Calculations on the added Ga atom (originally bonded to 6 F) carrying 3 I (the surface has 3 F fewer) on (01-12) surface of GaF3 with one extra GaF3 unit (2.01 nm² supercell) with r2SCAN+rVV10 (remark: a state may be metastable) yield a Bader charge of the Ga atom of 1.26 e, a total Bader charge of the ligands of -0.79 e, an outward displacement of the Ga atom of 1.01 Å, a length of the Ga atom's shortest bond to the surface of 1.92 Å and a number of the Ga atom's remaining bonds to the surface of 1.